Calculated properties

Fe at the Σ19 (116)[1-10] symmetric tilt grain boundary in bcc Mo, one solute atom per 0.61 nm² by RPBE (remark: only its sign in r2SCAN was checked against measurements) → Rice-Wang change in the work of separation per solute atom (negative if embrittling) (solute left where the cleavage finds it) 0.25 eV